Formula & Symmetry & Case & Method & Remark & Result \\
\hline
zinc blende AlN with Ca on 4.17% of the cation sites and Ti on 4.17% of the cation sites & - & stress-free, one quasi-random Al44Ca2Ti2N48 cell & r2SCAN+rVV10 & not checked against measurements & a 4.410 Å \\
low-density amorphous structure of InGaZnO4 at 4.75 grams per cubic centimetre & - & O atom (bonded to 1 In, 1 Ga and 1 Zn; 3.08 Å from the defect) at interstitial H (charge -1; as H on metal; nearest metals In at 1.9 Å, In at 1.9 Å, Ga at 3.2 Å, Ga at 3.2 Å and Zn at 3.3 Å) & DFT (r2SCAN) & such values missed their lab check; a learned potential made the glass; usually not the lowest form at this charge; includes a lasting rearrangement of the glass & ¹⁷O C_Q 5.69 MHz; quadrupolar asymmetry 0.24 \\
the reaction CH3* → CH2* + H* on Si-terminated hexagonal MoSi2(10-11) & - & - & RPBE//rev-vdW-DF2 & - & ETS − EIS, with the adsorbed reactant as initial state 1.07 eV \\
amorphous Ga2O3 & - & O atom (bonded to 3 Ga at 1.79 to 1.94 Å), defect-free, quenched sample 1 & DFT (r2SCAN) & such values missed their lab check; a learned potential made the glass & ¹⁷O C_Q 5.00 MHz; quadrupolar asymmetry 0.61 \\
polar orthorhombic (Pca21) ZrO2 with Lu on 3.12% of the cation sites and Nb on 3.12% of the cation sites & - & stress-free, one quasi-random Zr30LuNbO64 cell & r2SCAN+rVV10 & - & tr(ε^S)/3 (static, relative) 25.3; εaa(0) at fixed strain, a being the long axis 21.7; static relative permittivity εr along the b axis at constant strain 27.3; εcc(0) at fixed strain, c being the polar axis 27.0 \\
gaseous SnH2(OMe) & - & name: dihydrido(methoxo)tin & ωB97X-D3(BJ) & - & Hirshfeld charge on Sn 0.40 e; lowest Hirshfeld charge on a terminal H atom bonded to the central Sn -0.09 e; maximum partial charge (Hirshfeld) of any monatomic H ligand on the central Sn -0.08 e; total Hirshfeld charge of the OCH₃ ligand -0.24 e; Hirshfeld atomic spin population of tin 0.71; Hirshfeld spin population on each terminal H atom bonded to the central Sn 0.09 \\
a-Al2O3 surface, F surface density 7.2 nm⁻² & - & top Al atom (originally bonded to 2 O and 2 F) carrying 1 OCH3 (the surface has 1 F fewer), 1.11 nm² surface cell & r2SCAN+rVV10 & one patch of a glass that a learned potential made; the surface is metastable, as it has a lower form & Bader charge on Al 2.60 e; total Bader charge on the ligands -0.87 e; Δz(Al), outward positive -0.34 Å; minimum bond length of the Al atom to the surface 1.83 Å; Nb(Al–surface), remaining 3 \\
the gas-phase dissociation SiFClI → SiFI + Cl & - & - & CCSD(T)//ωB97X-D3(BJ) & not checked against measurements & BDE(0 K) 2.79 eV \\
BaZn2 & C2/c & r2SCAN-relaxed structure, c < b < a & r2SCAN + SOC + Boltzmann transport with a constant mean free path & not checked against measurements; in the main functional it relaxed into a higher symmetry & three-axis-averaged transverse orbital Δρ/ρ(0) at Bℓ = 100 T nm (ℓ the mean free path) 3.4 %; three-axis-averaged transverse orbital Δρ/ρ(0) at Bℓ = 1000 T nm (ℓ the mean free path) 83 %; orbital LMR at B × MFP = 100 T nm (mean of three axes) 1.6 %; orbital LMR at B × MFP = 1000 T nm (mean of three axes) 25 % \\
amorphous In-Ga-Zn-O (In:Ga:Zn = 1:1:4) & - & O atom (neighbours Zn at 1.99 Å (which has 3 O), Zn at 2.00 Å (4 O), Zn at 2.03 Å (4 O), In at 2.10 Å (5 O); 3.02 Å from the defect) at interstitial H (charge -1; as H on metal; nearest metals Zn at 1.7 Å, Zn at 1.7 Å, In at 2.8 Å, Ga at 3.0 Å and Zn at 3.4 Å) & HSE06 ΔSCF on r2SCAN geometries & not checked against measurements; a learned potential made the glass; usually not the lowest form at this charge; without the cell's charged background, about 0.2 eV higher per unit of positive charge & O 1s binding energy relative to the average for oxygen in the defect-free film -0.03 eV \\
wurtzite AlN with B on 25% of the cation sites, with the dopants confined to every second basal plane & - & stress-free, Al36B12N48 cell & DFT (LDA) & the same calculation in r2SCAN+rVV10 missed its lab check & kt^2 6.8 % \\
breaking of the Si-O bond in a cluster model of SiO2, Si(OSiH3)(OH)2-OH, on reaction with F⁻ in the aqueous phase & - & associative attack at 1 molar etchant, with 3 more water molecules included explicitly & PBE0-D3(BJ)/SMD//B3LYP-D4 & this method missed its lab check; the change with temperature is unreliable & log10 of the per-bond transition state theory rate in s⁻¹ at 80 °C in 1 M etchant -0.5 \\
aqueous [Cu(H2PO4)2(H2O)3] & - & square pyramidal, doublet, ligand bound by 2 phosphoryl O, protonated at phosphoryl O ×4; ligand, in any protonation state: phosphate & ωB97M-V/SMD//B3LYP-D4 with 12 explicit outer waters & - & total intrinsic atomic orbital (IAO) charge on the outer waters 0.22 e \\
gas-phase reaction Cu(hfac)2 → Cu(CF3C(O)CHCO)(hfac) + CF3 & - & hfac: hexafluoroacetylacetonate & optB88-vdW//PBE0-D3(BJ) & not checked against measurements & ΔrH(298 K) 268.1 kJ/mol \\
Ge & Fd-3m & in shear on (111) along [11-2], other stresses relaxed & RPBE & not checked against measurements & engineering shear strain γm corresponding to the stress maximum 28 % \\
4H-silicon carbide & - & O in an interstitial position complexed with H in an interstitial position (O_i–H_i), 4H polytype, charge 0, spin 1/2, about C1 symmetry, nucleus: O with 1 C at 1.41 Å and 2 Si at 1.73 to 1.87 Å, part of the defect, 1.87 Å from the atom with the most spin & hybrid DFT (HSE06) & this charge is never the stable one & ¹⁷O principal hyperfine coupling constant (smallest in magnitude) -62.1 MHz; intermediate-magnitude principal value of the ¹⁷O hyperfine tensor -62.3 MHz; principal component of A(¹⁷O) with the largest absolute value -63.3 MHz; core-polarization contribution to the ¹⁷O isotropic hyperfine coupling constant -1.23 MHz \\